formula & symmetry & case & method & ΔHf [eV/atom] \\
\hline
BaCaCrF7 & P2/c, no. 13 & - & hybrid DFT (HSE06) & -3.70 \\
Fe4H2K2Mn7O22 & Cm, no. 8 & - & r2SCAN+U & -1.78 \\
La3Ta2Zr5 & Pmmn, no. 59 & - & DFT (r2SCAN) & 0.07 \\
FeO4Zr & P2_1/c, no. 14 & - & r2SCAN+U & -2.52 \\
B3Ba2Ca2ClO9Sr & C2, no. 5 & nonmagnetic calculation & DFT (r2SCAN) & -3.07 \\
FeLaO5Sn & P2_1, no. 4 & - & r2SCAN+U+rVV10 & -2.50 \\
Au2ZrTiO5 & R-3m & - & r2SCAN+U & -2.25 \\
BFe6Ge2 & P-62m, no. 189 & - & DFT (r2SCAN) & -0.10 \\
Sr2Cu3Co2N3 & P4/nmm & - & DFT (r2SCAN) & -0.17 \\
CoNiGaAs & Pmn21 & no spin & DFT (r2SCAN) & -0.24 \\
Al3MgO & P2_1/m, no. 11 & - & DFT (r2SCAN) & -0.91 \\
La2MoN3 & P2_1/m, no. 11 & - & DFT (r2SCAN) & -1.23 \\
Mn2Sc2O7 & Fd-3m & - & hybrid DFT (HSE06) & -2.61 \\
N6Nb3Ta & Pmc2_1, no. 26 & - & DFT (r2SCAN) & -1.16 \\
OScSr & Cmcm, no. 63 & - & DFT (r2SCAN) & -2.09 \\
Ni3Mo2N4 & R-3m & - & DFT (r2SCAN) & -0.23 \\
Al2GeInO6 & R-3, no. 148 & - & r2SCAN+U & -2.56 \\
AlCuF7Sn & P1, no. 1 & - & r2SCAN+rVV10 & -2.84 \\
O7P2Si & P6_3/m, no. 176 & - & hybrid DFT (HSE06) & -2.42 \\
Cl7SbZn & Fddd, no. 70 & - & r2SCAN+rVV10 & -1.08 \\
1T-HfTe2 & P-3m1, no. 164 & - & rev-vdW-DF2 & -0.81 \\
BiKO2 & Fdd2, no. 43 & - & optB86b-vdW & -1.49 \\
InMgN3Si & P6_1, no. 169 & - & DFT (r2SCAN) & -0.86 \\
CoMg2O4 & P4_122, no. 91 & - & r2SCAN+U & -2.02 \\